Formula	Symmetry	System	Method	Remark	Electron work function [eV]
OsAl2 (001)	No. 139	16.6 Å thick film	DFT (r2SCAN)	-	3.19
ordered Ta0.6Nb0.4C (010)	No. 71	8.9 Å thick film	optPBE-vdW	-	3.73
Sr2Au3Al6	P-62m	(10-10) surface, 13.7 Å film	r2SCAN+SOC	-	3.19
LaCoPdP2	-	(110) film, about 8 Å thick ({100} on the underlying tetragonal axes), with Fe for the outermost Co	hybrid DFT (HSE06)	-	3.89
YCuPb	-	(10-10) film, about 8 Å thick, with Ag for the outermost Cu	DFT (PBEsol)	-	4.50
Ru2AuAl3 (110)	No. 123	6.5 Å thick film	r2SCAN+SOC	-	4.82
SrYZn2Ga2 (11-20)	No. 164	8.9 Å thick film	mBEEF	-	3.65
ScNi2Cu4 (101)	No. 139	11.2 Å thick film	DFT (LDA)	-	4.98
La2In (010)	No. 62	11.1 Å thick film	r2SCAN+SOC	-	3.08
Ni4ZnO5	Immm	(001) surface, 21.9 Å film	vdW-DF	not the ground state	4.64
CaAgCuSi2	-	(100) film, about 8 Å thick, with Pd for the outermost Ag	DFT (PBEsol)	-	4.14
BaCaF2	R-3m	(10-10) surface, 11.3 Å film	DFT (r2SCAN)	-	2.41
BaGa2Al4	-	thin (110)-oriented layer, about 9 Å thick, orientation given in the ordered crystal's axes, with silicon in place of the outermost gallium	optB88-vdW	-	4.14
TaW2Mo4	I4mm	(110) surface, 6.7 Å film	DFT (PBEsol)	-	4.78
CaNbB4 (11-20)	No. 191	6.2 Å thick film	SOGGA	-	3.57
SrCaSb (100)	No. 139	12.1 Å thick film	TASK	-	2.42